{"formula": "short-circuited TiN(111)/wz-Al0.67Sc0.33N(0001)/TiN(111) heterostructure with each electrode terminated by its Ti plane", "case": "8 cation planes thick, ordered alloy with zigzag chains of the rarer cation, rock-salt TiN strained to fit the film, single domain, with Ga in place of all the outermost cations at its top interface, polarized toward the top interface, planes counted from the interface that the polarization points away from", "xc": "r²SCAN+rVV10", "remark": "not checked against measurements; the electrode is strained by up to 5.6%; an interface reacted", "out-of-plane polar cation-anion offset in cation plane 1 [Å]": 0.61, "out-of-plane polar cation-anion offset in cation plane 2 [Å]": 0.50, "out-of-plane polar cation-anion offset in cation plane 3 [Å]": 0.50, "out-of-plane polar cation-anion offset in cation plane 4 [Å]": 0.51, "out-of-plane polar cation-anion offset in cation plane 5 [Å]": 0.51, "out-of-plane polar cation-anion offset in cation plane 6 [Å]": 0.49}